[r²SCAN ΔSCF on r²SCAN+rVV10 geometries] bare cubic TaN(100), distorted, surface Ta atom (bonded to H and 5 N; 0.5 Å below the adsorbate-free surface's top heavy atom) beside reacted AsH3 (split into AsH2 (on Ta) and H (on Ta)), coverage 0.65 per nm² (remark: its lab check passed, but had no case like this; the thin slab distorts; the surface is metastable, as it has a lower form; the slab is probably too thin, so it may be 0.4 eV off; its calibration, in a metal, may not carry over; other products may be lower): core-level Ta 4f7/2 binding energy (from the Fermi level, calibrated to one measured line) = 23.86 eV
[RPBE ΔSCF on r²SCAN+rVV10 geometries] bare Mo(110) slab, Ta atom (bonded to 5 Cl, and to 2 Mo of the surface) of intact adsorbed TaCl5, coverage 0.89 per nm² (remark: its lab check passed, but had no case like this; its calibration, in a metal, may not carry over; at best metastable, as a reacted form is lower; less sure for a transition metal in a compound): core-level Ta 4f7/2 binding energy (from the Fermi level, calibrated to one measured line) = 23.51 eV
[PBEsol ΔSCF on r²SCAN+rVV10 geometries] α-cristobalite SiO2(101) with 4.9 single silanols per nm², Ta atom (bonded to 5 O, and to O of the surface) of intact adsorbed Ta(OEt)5, coverage 0.61 per nm² (remark: its lab check passed, but had no case like this; its calibration, in a metal, may not carry over; less sure for a transition metal in a compound): core-level Ta 4f7/2 binding energy (from the vacuum level of the adsorbate-free surface, calibrated to one measured line) = 30.83 eV
[PBEsol ΔSCF on r²SCAN+rVV10 geometries] O(2×2)/Ru(0001) surface with hcp-site O at 1/4 ML coverage, Ta atom (bonded to 5 F, and to O of the surface) of intact adsorbed TaF5, coverage 0.99 per nm² (remark: its lab check passed, but had no case like this; its calibration, in a metal, may not carry over; less sure for a transition metal in a compound): core-level Ta 4f7/2 binding energy (from the Fermi level, calibrated to one measured line) = 26.03 eV
[r²SCAN ΔSCF on r²SCAN+rVV10 geometries] β-Si3N4(0001) termination carrying 6.0 NH2 + 6.0 NH per nm², Ta atom (bonded to 5 Cl, and to N of the surface) of intact adsorbed TaCl5, coverage 0.67 per nm² (remark: its lab check passed, but had no case like this; its calibration, in a metal, may not carry over; a bond of the surface opens; less sure, as electrons probably drifted into a level that the hole pulls down; less sure for a transition metal in a compound): core-level Ta 4f7/2 binding energy (from the vacuum level of the adsorbate-free surface, calibrated to one measured line) = 29.89 eV
[r²SCAN ΔSCF on r²SCAN+rVV10 geometries] amorphous HfO2 with 6.7 OH groups/nm², Ta atom (bonded to 5 Cl, and to O of the surface) of intact adsorbed TaCl5, coverage 0.84 per nm² (remark: its lab check passed, but had no case like this; one small patch, and a learned potential made the glass; its calibration, in a metal, may not carry over; a bond of the surface opens; less sure for a transition metal in a compound): core-level Ta 4f7/2 binding energy (from the vacuum level of the adsorbate-free surface, calibrated to one measured line) = 31.18 eV
[r²SCAN ΔSCF on r²SCAN+rVV10 geometries] bare Ta(110), surface Ta atom (bonded to 10 Ta, and to 2 C and Ru of the adsorbate; 0.1 Å above the adsorbate-free surface's top heavy atom) beside the adsorbed product of the step Ru(dmbd)(CO)3 → Ru(dmbd)(CO)2* + CO* (dmbd = 2,3-dimethylbutadiene), coverage 0.81 per nm² (remark: its lab check passed, but had no case like this; the product may have lower forms): core-level Ta 4f7/2 binding energy (from the Fermi level, calibrated to one measured line) = 22.33 eV, core-level Ta 4f7/2 binding-energy shift (relative to the substrate's own line) = 0.76 eV, initial-state part of the Ta 4f7/2 shift (relative to the substrate's own line) = 0.60 eV, final-state (screening) part of the Ta 4f7/2 shift (relative to the substrate's own line) = 0.16 eV
[r²SCAN ΔSCF on r²SCAN+rVV10 geometries] hydroxylated α-Al2O3(0001), with 15.3 bridging OH per nm², Ta atom (bonded to 5 Cl, and to O of the surface) of intact adsorbed TaCl5, coverage 0.73 per nm² (remark: its lab check passed, but had no case like this; its calibration, in a metal, may not carry over; a bond of the surface opens; less sure, as electrons probably drifted into a level that the hole pulls down; less sure for a transition metal in a compound): core-level Ta 4f7/2 binding energy (from the vacuum level of the adsorbate-free surface, calibrated to one measured line) = 31.35 eV